DFT results

r²SCAN+rVV10 predicts that Co1 Rb2 S2 (space group #72) has a V/N of 28 A^3/atom.
r²SCAN predicts that B4 La1 Ru1 (space group #65) has a calculated bandgap energy of 0.0 eV.